monoclinic ordered ZnS0.5Se0.5 in Cm, monoclinic, ordered, space group Cm, 44% unlike pairs; GGA-PBEsol; computed E_gap 1.44 eV
hexagonal intermetallic Hf6SnBi2 in P-62m, hexagonal; TM; computed E_gap 0.00 eV
monoclinic In2ZrSe3 (indium zirconium selenide) in P21/m, monoclinic, +2.4% isotropic strain within the (010) plane; r²SCAN; computed E_gap 0.29 eV
orthorhombic intermetallic MgLa2Co2 in Cmmm, orthorhombic; WC; computed E_gap 0.00 eV